Compound & Space group & Functional & Remark & net spin moment [μB/atom] \\
\hline
V3TaSe8 & P-6m2, No. 187 & r²SCAN+rVV10 & the magnetic order is undecided & 0.14 \\
Mo8In15SbO48 & Cmm2, No. 35 & r²SCANh & the magnetic order is undecided & 0.03 \\
NiVSi & P4/nmm, No. 129 & r2SCAN & - & 0.00 \\
Cu3SnTa3O11 & R-3c & r²SCAN+U & - & 0.00 \\
cesium titanium(IV) iodide & Fm-3m, No. 225 & r2SCAN & - & 0.00 \\
Ag2KSbO4 & P4122, No. 91 & r2SCAN & - & 0.00 \\
V2TiN3 & Immm, No. 71 & r2SCAN & - & 0.00 \\
Ca2LaMg2Ge2O12As & I41/acd, No. 142 & PBE0 & - & 0.00 \\
SrBiSbO6 & P312 & r2SCAN & - & 0.00 \\
NiCsGe4As6Te18 & P-3m1, No. 164 & r²SCAN+rVV10 & - & 0.00 \\
Gd2B5 & P21/c, No. 14 & r2SCAN & - & 0.00 \\
RhFe3Zn2O8 & P4332, No. 212 & r²SCAN+U & the magnetic order is undecided & 1.07 \\
Ca7Ga16SiSe16S16 & P2 & r²SCANh & - & 0.00 \\
ordered In0.25Ga0.75N & P-43m, No. 215 & r2SCAN & - & 0.00 \\
cadmium sulphide & R-3, No. 148 & r²SCAN+rVV10 & - & 0.00 \\
Ta5CN4 & R-3m, No. 166 & r2SCAN & - & 0.00 \\
Ga3RuDy3 & C2/m, No. 12 & r2SCAN & 4f moments left out & 0.00 \\
NaRu11O47Br & P1, No. 1 & optB86b-vdW & - & 0.00 \\
BaLa3Sb2Te2 & P4/mmm & r²SCAN+rVV10 & - & 0.00 \\
AgCuPtPdNa2 & P21/m, No. 11 & r2SCAN & - & 0.00 \\
RuSrO4 & I41/a, No. 88 & r2SCAN & - & 0.00 \\
BiRhSb & P21/c, No. 14 & rev-vdW-DF2 & - & 0.00 \\
Hf5Sc2CsN8 & R-3m, No. 166 & r2SCAN & - & 0.00 \\
In4Rb2Se7 & P31c, No. 159 & r²SCAN+rVV10 & - & 0.00 \\
Be2MgY2Si2O10 & P21/c, No. 14 & r2SCAN & - & 0.00 \\
PbMg2Zn7SnTeO16 & C2221 & r2SCAN & - & 0.00 \\
ordered In0.5Al0.5P & I-42d, No. 122 & HSE06 & - & 0.00 \\
AIS & Pna21, No. 33 & HSE06 & - & 0.00 \\
zinc telluride & P63mc, No. 186 & r²SCAN+rVV10 & - & 0.00 \\
MoTi3N4 & Pm-3m, No. 221 & r2SCAN & - & 0.00 \\
Ce3BiGe4O16 & C222 & r2SCAN & the magnetic order is undecided & 0.04 \\
SrCe2O4 & I-42d & r2SCAN & the magnetic order is undecided & 0.29 \\